Calculated properties

With DFT-HSE06, we obtain for the Ta3Mo3C4 (1 1 0) surface in P4mm, tetragonal (4.4 Å film) a work function of 3.57 eV.
Calculations on the BaRhPtIn2 (1 0 0) surface in P4/nmm, tetragonal (9.3 Å film) with DFT-PBEsol yield a work function of 3.63 eV.
Calculations on the Mg2InN (11-20) surface in R-3m, rhombohedral (9.6 Å film) with DFT-r2SCAN yield a work function of 3.81 eV.
Calculations on the MgCoO3 (0001) surface in R-3, rhombohedral (4.5 Å film) with optPBE-vdW yield a work function of 3.97 eV.
Calculations on the Cu2Sn3 (0001) surface in R-3c, rhombohedral (5.2 Å film) with DFT (LDA) yield a work function of 4.43 eV.
Calculations on the Pt7Ag6 (10-11) surface in R-3m, rhombohedral (9.0 Å film) with DFT-PBEsol yield a work function of 4.70 eV.
With r2SCAN+rVV10, we obtain for the PdFeTe2 (10-10) surface in P-3m1, trigonal (10.3 Å film) a work function of 4.97 eV.
Calculations on the MgHf2S4 (1 1 0) surface in C2/m, monoclinic (10.2 Å film) with v2-sregTM yield a work function of 4.13 eV.
With DFT-PBEsol, we obtain for the PdAu2In6 (0 0 1) surface in Immm, orthorhombic (13.7 Å film) a work function of 4.37 eV.
Calculations on the Y2ScAg (1 1 0) surface in P4/mmm, tetragonal (7.4 Å film) with DFT-PBEsol yield a work function of 3.12 eV.
With MS-PBEl, we obtain for the LaRhGa (10-10) surface in P-62m, hexagonal (18.4 Å film) a work function of 2.41 eV.
With DFT-PBEsol, we obtain for the ZrAuGa (0 0 1) surface in Pnma, orthorhombic (11.8 Å film) a work function of 4.09 eV.